First-principles data

According to DFT-r2SCAN, stannic sulfide in No. 4 has a lowest Γ-point phonon frequency excluding acoustic modes (imaginary reported as negative) of 31.26 cm^-1.

At the PET-MAD-S 1.6 (machine-learned potential) level, WNbCSi in No. 25 shows a lowest Γ-point phonon frequency excluding acoustic modes (imaginary reported as negative) of 144.0 cm^-1.

According to PET-MAD-S 1.6 (machine-learned potential), Be₃ZnS₃Te in No. 160 has a lowest Γ-point phonon frequency excluding acoustic modes (imaginary reported as negative) of 113.5 cm^-1.

According to DFT (LDA), phosphorus(III) fluoride in No. 40 (at 2 GPa) has a lowest Γ-point phonon frequency excluding acoustic modes (imaginary reported as negative) of 70.70 cm^-1.

According to MACE-MPA-0 (machine-learned potential), HfTi2SiO8 in Imm2 has a lowest Γ-point phonon frequency excluding acoustic modes (imaginary reported as negative) of -44.44 cm^-1.

According to DFT-PBEsol, Ag₂PbTe₃ in No. 44 has a lowest Γ-point phonon frequency excluding acoustic modes (imaginary reported as negative) of 24.63 cm^-1.

According to HISS+SOC, L12 Pt₃Sn has a lowest Γ-point phonon frequency excluding acoustic modes (imaginary reported as negative) of 99.95 cm^-1.

According to DFT-HSE06, MoCr₇ in No. 139 (-1% biaxial strain in the (001) plane) has a lowest Γ-point phonon frequency excluding acoustic modes (imaginary reported as negative) of 23.87 cm^-1.

At the DFT-PBEsol level, BaZnO2 in Cmcm shows a lowest Γ-point phonon frequency excluding acoustic modes (imaginary reported as negative) of 75.34 cm^-1, a one-third of the trace of the high-frequency dielectric tensor of 4.582 and a polarization-averaged long-wavelength refractive index of 2.141.

At the DFT-PBEsol level, CrB-type yttrium monosilicide (-1.6% uniaxial strain along [100]) shows a lowest Γ-point phonon frequency excluding acoustic modes (imaginary reported as negative) of 154.6 cm^-1.

According to EAM (force field), Ta5Pt in C2/m (-0.75% biaxial strain in the (100) plane) has a lowest Γ-point phonon frequency excluding acoustic modes (imaginary reported as negative) of 68.27 cm^-1.

According to HISS, CuSnBi in No. 186 has a lowest Γ-point phonon frequency excluding acoustic modes (imaginary reported as negative) of 29.69 cm^-1.